{"compound": "Bi3AsO6", "space_group": "P-1", "method": "r2SCAN", "E_compound − E_competing phases [meV per atom]": 28}
{"compound": "MgNb2O4", "space_group": "Cc", "method": "r2SCAN", "modulus of rigidity (G) [GPa]": 99, "Young's modulus [GPa]": 250}
{"compound": "Cu4Mg8Al3SiSe16", "space_group": "P1", "method": "r2SCANh", "volume [Å³/atom]": 24.0}
{"compound": "HfTi36Si17N18", "space_group": "P-6m2", "method": "PBEsol", "modulus of rigidity (G) [GPa]": 119, "Young's modulus [GPa]": 296}